Calculated properties

Q: What does OFR2 give for Fe$_{2}$Co$_{2}$Pd$_{4}$As$_{3}$P (space group Fmm2) (remark: doubtful: it includes the strain energy of another functional's geometry)?
A: The ΔH$_{mix}$ relative to FeCoPd$_{2}$P$_{2}$ (P$\bar{4}$m2) and FeCoPd$_{2}$As$_{2}$ (P$\bar{4}$m2) is -6.465 meV per atom.

Task: estimate the AM05 result for Fe2Co2Pd4AsP3 (space group Fmm2) (remark: doubtful: it includes the strain energy of another functional's geometry).
Answer: ΔH$_{mix}$ relative to FeCoPd$_{2}$P$_{2}$ (P$\bar{4}$m2) and FeCoPd$_{2}$As$_{2}$ (P$\bar{4}$m2) 0.491 meV per atom

Task: estimate the AM05 result for FeCoPd2AsP (space group I212121) (remark: doubtful: it includes the strain energy of another functional's geometry).
Answer: ΔH$_{mix}$ relative to FeCoPd$_{2}$P$_{2}$ (P$\bar{4}$m2) and FeCoPd$_{2}$As$_{2}$ (P$\bar{4}$m2) -1.364 meV per atom